At the r²SCAN+U and HSE06 level, FeMnBaF7 in #14 shows a highest polar LO phonon frequency of 563 cm^-1.
At the r2SCAN level, RbCr3S5 in C2/m (at 300 K) shows an ω at 50% κ_ph accumulation (100 nm grains) of 107 cm^-1 and an ω at 90% κ_ph accumulation (100 nm grains) of 198 cm^-1.
At the r²SCAN+rVV10 level, Sc3SbTe3 in #214 shows an E_f of -1.34 eV/atom.
According to r²SCAN + SOC, Ba2PCl in #166 (remark: The undoped crystal's own electrons and holes change the coefficient by 10 μV/K or more up to 10¹⁸ per cm³ at 900 K, and the second set's often at heavier doping and lower temperature too. Those values hang on the gap, and on giving electrons and holes the same relaxation time. r2SCAN usually makes a gap too narrow. HSE06 gives these bands a gap of 1.81 eV) has an undoped conductivity σ along lattice vector a divided by scattering time τ at 900 K of 0.0078 ×10¹⁸ per Ω m s and an undoped electrical conductivity over relaxation time along the c axis at 900 K of 0.0077 ×10¹⁸ per Ω m s.
At the r²SCAN and r²SCAN+rVV10 level, Ba4OBr6 in #186 (remark: signs depend on the cell's orientation) shows an ionic contribution to the Pockels coefficient r13 of -0.55 pm/V, an ionic contribution to the Pockels coefficient r51 of -0.39 pm/V and an ionic contribution to the Pockels coefficient r33 of -0.06 pm/V.
According to HSE06 + SOC, holes in vacancy-ordered double perovskite cesium hafnium iodide has a thermopower at 300 K for a doping level of 1e+18 cm⁻³ of 600 uV/K, a thermopower at 300 K for a doping level of 1e+19 cm⁻³ of 403 uV/K, a thermopower at 300 K for a doping level of 1e+20 cm⁻³ of 219 uV/K and a thermopower at 300 K for a doping level of 1e+21 cm⁻³ of 92 uV/K.
According to r2SCAN, olivine-type magnesium thioaluminate has a dω/dP of the highest-frequency phonon of 6.3 cm-1/GPa, a Grueneisen coefficient of the highest-lying vibrational mode of 0.87, a lowest Grüneisen parameter among modes from 50 cm-1 upward of 0.2 and a bulk modulus (K) of 70 GPa.
According to r²SCAN+U and HSE06, Mn6O7F5 in #8 (remark: signs depend on the cell's orientation) has a piezoelectric charge constant (d11) of -0.8 pC/N, a piezoelectric charge constant (d12) of 0.3 pC/N, a piezoelectric charge constant (d13) of -0.7 pC/N, a piezoelectric charge constant (d15) of 1.7 pC/N, a piezoelectric charge constant (d24) of -0.1 pC/N and a piezoelectric charge constant (d26) of 0.3 pC/N.
At the r2SCAN level, Pd2PrAs2 in #139 shows a superconducting transition temperature for μ* = 0.10 without 4f moments of 1.8 K and a superconducting transition temperature for μ* = 0.16 without 4f moments of 0.75 K.
According to HSE06 + SOC, Ge3As2P in #12 has a thermopower of the undoped material at 600 K assuming DOS-proportional scattering of 225 uV/K and a thermopower of the undoped material at 900 K assuming DOS-proportional scattering of 265 uV/K.
At the r²SCAN+rVV10 level, In2ZnSe3S in #1 (temp. 600 K) shows a phonon thermal conductivity along the a axis of 2.3 W/(m·K), a lattice thermal conductivity κ_l in the b direction of 2.4 W/(m·K) and a lattice thermal conductivity along [001] of 2.6 W/(m·K).
At the r²SCAN+U and HSE06 level, LiMnF4·H2O in #62 shows an optical permittivity ε_opt of 2.30, an ionic dielectric constant of 4.13, an optical index n of 1.52, a birefringence Δn of 0.036, a sub-gap reflectivity R of 0.042 and a clamped-ion polarisability of 6.37 Å³ per formula unit.
At the r2SCAN level, Bi2O2Te (bismuth oxytelluride) in #139 shows an rms atomic displacement of bismuth per Cartesian direction at 0 K of 0.036 angstrom, an rms atomic displacement of oxygen per Cartesian direction at 0 K of 0.059 angstrom and an rms atomic displacement of tellurium per Cartesian direction at 0 K of 0.044 angstrom.
At the r2SCAN level, TiMoC2 in R3m shows a √⟨u_c²⟩ of Ti at 298 K of 0.047 angstrom, an rms thermal displacement of Ti atoms normal to the c axis at 298 K of 0.049 angstrom, a √⟨u_c²⟩ of Mo at 298 K of 0.039 angstrom, an rms thermal displacement of Mo atoms normal to the c axis at 298 K of 0.041 angstrom, a √⟨u_c²⟩ of C at 298 K of 0.056 angstrom and an rms thermal displacement of C atoms normal to the c axis at 298 K of 0.056 angstrom.
According to r²SCAN + SOC, holes in Sr2ScInS5 in Cmc21 has a thermopower at 900 K for a doping level of 1e+18 cm⁻³ of 715 uV/K, a thermopower at 900 K for a doping level of 1e+19 cm⁻³ of 517 uV/K, a thermopower at 900 K for a doping level of 1e+20 cm⁻³ of 323 uV/K and a thermopower at 900 K for a doping level of 1e+21 cm⁻³ of 155 uV/K.
According to r²SCAN + SOC, holes in ramsdellite TiO2 in Pnma has a largest ratio of power factor to scattering time at 300 K with a thermopower of at least 100 μV/K in magnitude of 11 ×10¹⁰ W/(m K² s).